First-principles data

DFT-PBEsol predicts that B3GaAs4 (space group #156) has a ΔEf of 0.06 eV per atom.
DFT (r2SCAN) gives Hf8CoRhZn2 (space group #139) a ΔEf of -0.33 eV per atom.
hybrid DFT (HSE06) gives NaLi2YP2 (space group P-3m1) a ΔEf of -1.04 eV per atom.
SCAN gives KRhSe2 (space group R3m) (remark: doubtful: it includes the strain energy of another functional's geometry) a ΔEf of -0.86 eV per atom.
AM05 gives ZrNi5As (space group #123) (remark: doubtful: it includes the strain energy of another functional's geometry) a ΔEf of -0.35 eV per atom.
PBEsol+D3 predicts that MgCd3O4 (space group #215) has a ΔEf of -1.49 eV per atom.
r2SCAN+D3(BJ) gives infinite-layer SrCuO2 a ΔEf of -1.96 eV per atom.
DFT (r2SCAN) gives Zr5NbC2N4 (space group P-6m2) a ΔEf of -1.45 eV per atom.